| formula | symmetry | method | ħω_p (intraband, unscreened) [eV] | ħω of the lowest plasmon [eV] | opaque-surface solar absorptance α_sol [%] | visible light transmittance of a 10 nm film [%] | mean imaginary part of the interband dielectric function from 800 to 2500 nm |
|---|---|---|---|---|---|---|---|
| cubic Cr3Ga | Pm-3n | DFT-r2SCAN | 2.03 | 17.80 | 50 | 23 | 28 |